Task: estimate the r2SCAN with HSE06 band edges result for a crystalline Hf3NbN4 gate on amorphous HfO2, with 2 interfacial O atoms per nm² (remark: a learned potential made the glass; doubtful).
Answer: p-type SBH 4.164 eV

Q: What does r2SCAN with HSE06 band edges give for an IrTc gate on amorphous HfO2 (remark: a learned potential made the glass; doubtful)?
A: The p-type SBH is 3.418 eV.

Q: What does r2SCAN with HSE06 band edges give for a Ni3Sn gate on amorphous Al2O3 (remark: a learned potential made the glass; doubtful)?
A: The p-type SBH is 4.007 eV.

Q: What does r2SCAN with hybrid band edges give for amorphous Be0.7Hf0.3O1.3 in contact with 4H-SiC (remark: a learned potential made the glass)?
A: The barrier height for holes going from the semiconductor to the insulator is 2.67 eV.

Task: estimate the r2SCAN with HSE06 band edges result for a W3Rh gate on amorphous HfO2 (remark: a learned potential made the glass; doubtful).
Answer: p-type SBH 3.941 eV

Q: What does r2SCAN with HSE06 band edges give for a crystalline AlV gate on amorphous Al2O3, with 4.5 interfacial O atoms per nm² (remark: a learned potential made the glass; doubtful)?
A: The p-type SBH is 4.549 eV.

Task: estimate the r2SCAN with HSE06 band edges result for a largely disordered LaPt gate on amorphous HfO2, with 7 interfacial O atoms per nm² (remark: a learned potential made the glass; doubtful).
Answer: p-type SBH 4.232 eV

Task: estimate the r2SCAN with HSE06 band edges result for a crystalline Mo3TaN4 gate on amorphous HfO2, with 7 interfacial O atoms per nm² (remark: a learned potential made the glass; doubtful).
Answer: p-type SBH 2.599 eV

Task: estimate the r2SCAN with HSE06 band edges result for a crystalline NbZr gate on amorphous HfO2, with 4.5 interfacial O atoms per nm² (remark: a learned potential made the glass; doubtful).
Answer: p-type SBH 4.313 eV

Q: What does r2SCAN with HSE06 band edges give for a crystalline MoVC2 gate on amorphous HfO2, with 4.5 interfacial O atoms per nm² (remark: a learned potential made the glass; doubtful)?
A: The p-type SBH is 3.718 eV.

Task: estimate the r2SCAN with HSE06 band edges result for crystalline Ti3VN4 on amorphous HfO2 with 2 O/nm² between them (remark: a learned potential made the glass; doubtful).
Answer: p-type SBH 3.65 eV

Q: What does r2SCAN with HSE06 band edges give for a largely disordered Al3Sr gate on amorphous ZrO2, with 2 interfacial O atoms per nm² (remark: a learned potential made the glass; doubtful)?
A: The p-type SBH is 4.395 eV.

Task: estimate the r2SCAN with hybrid band edges result for amorphous LuScO3 in contact with GaN (remark: a learned potential made the glass).
Answer: barrier height for holes going from the semiconductor to the insulator 0.90 eV

Q: What does r2SCAN with HSE06 band edges give for a crystalline HfN gate on amorphous ZrO2 (remark: a learned potential made the glass; doubtful)?
A: The p-type SBH is 4.312 eV.

Task: estimate the r2SCAN with HSE06 band edges result for a crystalline Hf3Ta gate on amorphous HfO2, with 7 interfacial O atoms per nm² (remark: a learned potential made the glass; doubtful).
Answer: p-type SBH 4.374 eV

Task: estimate the r2SCAN with HSE06 band edges result for a crystalline WN gate on amorphous HfSiO4, with 7 interfacial O atoms per nm² (remark: a learned potential made the glass; doubtful).
Answer: p-type SBH 3.212 eV